First-principles data

| Formula | Space group | Method | Remark | net magnetic moment μ [μB per atom] |
|---|---|---|---|---|
| SmNi4Sn2 | I4/mcm, #140 | r²SCAN | 4f moments left out | 0.00 |
| Gd6Zn23 | Fm-3m | PBEsol | - | 0.00 |